First-principles data

Task: estimate the r2SCAN result for Ag6BiAsO8 (R3) (remark: doubtful: the cell and its end members may not have kept one structure).
Answer: energy of mixing from Ag3AsO4 and Ag3BiO4 in the R3c structure 47.90 meV/atom